Compound	Symmetry	System	Theory	Remark	Result
MgO	Fm-3m	N on O's site	DFT-HSE06	the host's gap may be too narrow; not checked against measurements	(1+/0) charge transition level above the VBM 1.06 eV; (1+/0) charge transition level below the CBM 5.48 eV; (0/1−) charge transition level above the VBM 2.44 eV; (0/1−) charge transition level below the CBM 4.10 eV
O on an outer site of N in free-standing monolayer WSi2N4	-	-	dielectric-dependent range-separated hybrid r2SCAN	one charge is never the lowest in HSE06 (negative U); such values missed their lab check	(1+/0) charge transition level above the VBM 2.39 eV; (1+/0) charge transition level below the CBM 0.87 eV; Fermi-level position of the +1/0 charge-state transition, with the vacuum level as zero -3.41 eV; (0/1−) charge transition level above the VBM 2.27 eV; (0/1−) charge transition level below the CBM 0.99 eV; Fermi-level position of the 0/-1 charge-state transition, with the vacuum level as zero -3.52 eV